DFT results

IrAl3 (100) (space group Pnma), 10.6 Å film / HSE06 / calculated E_gap 0.0 eV
AlBAs2 (11-20) (space group R3m), 3.7 Å film / LDA (remark: doubtful: it includes the strain energy of another functional's geometry) / surface energy per unit area 0.6 J/m²